At the PET-OMAD-S (machine-learned potential) level, Mg6Rh2Pt in P-3m1 (+2% biaxial strain in the (0001) plane) shows a strain energy per atom of 7.723 meV per atom and a direction-averaged in-plane stress σ_ip (positive for tension) of 3.609 GPa.

According to DFT-PBEsol, BaPbAl4S8 in P422 (-1.5% biaxial strain in the (100) plane) has a strain energy per atom of 3.384 meV per atom and a direction-averaged in-plane stress σ_ip (positive for tension) of -1.488 GPa.

According to DFT (LDA), tetragonal UFe2Si2 in I4/mmm (+2.25% biaxial strain in the (001) plane) (remark: doubtful) has a strain energy per atom of 17.85 meV per atom and a direction-averaged in-plane stress σ_ip (positive for tension) of 9.091 GPa.

At the DFT-PBEsol level, monoclinic Ba2PbZr3O9 in C2 (+1.2% biaxial strain in the (100) plane) shows a strain energy per atom of 3.212 meV per atom and a direction-averaged in-plane stress σ_ip (positive for tension) of 3.120 GPa.

At the MACE-MPA-0 (machine-learned potential) level, orthorhombic BaCuSO in Pmmm (+1.5% uniaxial strain along [001], other dimensions held) shows a strain energy per atom of 1.665 meV per atom and a longitudinal stress in uniaxial tension (+) or compression (−) of 1.681 GPa.

According to SevenNet-0 (machine-learned potential), hexagonal SrAg4Zn in P-6m2 (+3% biaxial strain in the (0001) plane, other dimensions held) has a strain energy per atom of 13.01 meV per atom and a direction-averaged in-plane stress σ_ip (positive for tension) of 2.928 GPa.

At the rSCAN level, L12 Pd3Sn in Pm-3m (+3% biaxial strain in the (111) plane) shows a strain energy per atom of 21.93 meV per atom and a direction-averaged in-plane stress σ_ip (positive for tension) of 6.790 GPa.

At the MACE-MPA-0 (machine-learned potential) level, monoclinic ordered Ba0.75Sr0.25PdTe in C2 (-0.75% biaxial strain in the (010) plane) shows a strain energy per atom of 0.770 meV per atom and a direction-averaged in-plane stress σ_ip (positive for tension) of -0.561 GPa.

According to DFT-PBEsol, 21H-SiC in P3m1 (-1% biaxial strain in the (0001) plane) has a strain energy per atom of 3.931 meV per atom and a direction-averaged in-plane stress σ_ip (positive for tension) of -6.210 GPa.

According to MACE-MPA-0 (machine-learned potential), rhombohedral Al4Zr2C5 in R-3m (+1.5% biaxial strain in the (10-10) plane, other dimensions held) has a strain energy per atom of 7.203 meV per atom and a direction-averaged in-plane stress σ_ip (positive for tension) of 6.106 GPa.

At the DFT-r2SCAN level, monoclinic Y2WMoGe2C in Cm (+3% uniaxial strain along [001], other dimensions held) shows a strain energy per atom of 10.22 meV per atom and a longitudinal stress in uniaxial tension (+) or compression (−) of 6.001 GPa.

At the AM05 level, tetragonal AlHf2NbO8 in I-4m2 (-1.6% biaxial strain in the (001) plane) shows a strain energy per atom of 7.819 meV per atom and a direction-averaged in-plane stress σ_ip (positive for tension) of -6.144 GPa.

At the CHGNet 0.3.0 (machine-learned potential) level, CoN in F-43m (+2% biaxial strain in the (110) plane, other dimensions held) shows a strain energy per atom of 7.305 meV per atom and a direction-averaged in-plane stress σ_ip (positive for tension) of 5.745 GPa.

According to DFT-r2SCAN, orthorhombic TiTaIrNi5 in Pmm2 (-1.5% biaxial strain in the (010) plane, other dimensions held) (remark: doubtful) has a strain energy per atom of 9.918 meV per atom.

At the DFT-PBEsol level, Co7Sn in Fm-3m (+2.4% uniaxial strain along [110]) shows a strain energy per atom of 4.225 meV per atom and a longitudinal stress in uniaxial tension (+) or compression (−) of 4.622 GPa.

At the PET-OMat-S (machine-learned potential) level, monoclinic ordered Cd0.6Zn0.4Se0.6Te0.4 in Cm (-1.5% uniaxial strain along [100]) shows a strain energy per atom of 1.217 meV per atom and a longitudinal stress in uniaxial tension (+) or compression (−) of -0.850 GPa.

According to DFT-PBEsol, tetragonal Y2Pt2In in P4/mbm (+3% biaxial strain in the (001) plane, other dimensions held) has a strain energy per atom of 27.05 meV per atom and a direction-averaged in-plane stress σ_ip (positive for tension) of 6.396 GPa.

At the SevenNet-0 (machine-learned potential) level, Mg2SnS4 in I-42m (+3.6% biaxial strain in the (100) plane, other dimensions held) shows a strain energy per atom of 13.21 meV per atom and a direction-averaged in-plane stress σ_ip (positive for tension) of 2.053 GPa.

According to PET-OMat-S (machine-learned potential), cubic TiCo in Pm-3m (-3.6% uniaxial strain along [111]) has a strain energy per atom of 10.28 meV per atom and a longitudinal stress in uniaxial tension (+) or compression (−) of -7.024 GPa.

At the DFT-r2SCAN level, monoclinic Mg2Cd3ZnS6 in P2/m (-1% uniaxial strain along [001]) shows a strain energy per atom of 0.706 meV per atom and a longitudinal stress in uniaxial tension (+) or compression (−) of -0.965 GPa.

According to DFT-PBEsol, RhAgP2O8 in C2/m (+2% biaxial strain in the (001) plane) (remark: doubtful) has a strain energy per atom of 4.661 meV per atom and a direction-averaged in-plane stress σ_ip (positive for tension) of 3.436 GPa.

At the DFT-PBEsol level, stannite Cu2CdSnSe4 in I-42m (+6.75% shear strain between [100] and [001]) shows a strain energy per atom of 10.08 meV per atom and a shear component of the stress tensor of 1.999 GPa.

According to DFT-PBEsol, monoclinic PbCd2ZnSe4 in Cm (-0.8% biaxial strain in the (010) plane) has a strain energy per atom of 0.850 meV per atom and a direction-averaged in-plane stress σ_ip (positive for tension) of -0.529 GPa.

According to DFT-r2SCAN, A15 Mo3Si in Pm-3n (-4.5% uniaxial strain along [001], other dimensions held) has a strain energy per atom of 53.94 meV per atom and a longitudinal stress in uniaxial tension (+) or compression (−) of -27.69 GPa.

According to EAM (force field), Co in P4132 (-2.4% biaxial strain in the (001) plane) has a strain energy per atom of 9.506 meV per atom and a direction-averaged in-plane stress σ_ip (positive for tension) of -5.606 GPa.

According to CHGNet 0.3.0+D3(BJ) (machine-learned potential), SnGeO4 in Cmmm (+1.2% biaxial strain in the (100) plane) has a strain energy per atom of 3.589 meV per atom and a direction-averaged in-plane stress σ_ip (positive for tension) of 4.337 GPa.

According to DFT-PBEsol, calcium ferrite-type CaAl2O4 in Pnma (+3% biaxial strain in the (001) plane, other dimensions held) has a strain energy per atom of 22.49 meV per atom and a direction-averaged in-plane stress σ_ip (positive for tension) of 11.95 GPa.

At the PET-OMAD-S (machine-learned potential) level, tetragonal PdAuIn in I4mm (-2.25% uniaxial strain along [001], other dimensions held) shows a strain energy per atom of 5.241 meV per atom and a longitudinal stress in uniaxial tension (+) or compression (−) of -4.518 GPa.

According to PET-OMAD-S+D3(BJ) (machine-learned potential), cubic TiS2 in Fd-3m (-2% biaxial strain in the (110) plane) has a strain energy per atom of 5.492 meV per atom and a direction-averaged in-plane stress σ_ip (positive for tension) of -2.618 GPa.

According to MACE-MPA-0 (machine-learned potential), monoclinic IrAuS4 in P2/m (+0.75% biaxial strain in the (001) plane) has a strain energy per atom of 1.093 meV per atom and a direction-averaged in-plane stress σ_ip (positive for tension) of 1.199 GPa.

At the PET-OMat-S (machine-learned potential) level, monoclinic ordered TiSi0.5Ge0.5 in C2/m (-1% biaxial strain in the (100) plane) shows a strain energy per atom of 1.210 meV per atom and a direction-averaged in-plane stress σ_ip (positive for tension) of -1.325 GPa.

According to PET-MAD-S 1.6+D3(BJ) (machine-learned potential), monoclinic ordered Sn0.5Ge0.5SSe in Cm (-1% biaxial strain in the (100) plane) has a strain energy per atom of 2.273 meV per atom and a direction-averaged in-plane stress σ_ip (positive for tension) of -1.637 GPa.